Calculated properties

A selenium-for-oxygen substitution in OZn (ground-state structure at each charge state q) was studied in HSE06 (remark: not checked against measurements), where its ε(+2/+1) − E_VBM at -2% biaxial (001) strain equals 0.124 eV.
Within HSE06, an iron–vacancy defect pair (Fe_Ga–V_Ga) in GaN (ground-state structure at each charge state q) (remark: the spin is unsure; it may have changed its form; not checked against measurements) is found to have an ε(+1/0) − E_VBM at -2% biaxial (001) strain of 0.542 eV.